First-principles data

rev-vdW-DF2 predicts that H2 adsorbed on Al/Sc-terminated Al3Sc(111) precovered with 10.3 H per nm² (1.16 nm² cell) has a shortest bond from adsorbate H to surface Sc of 2.21 Å and a H-H bond length within the adsorbate of 0.78 Å.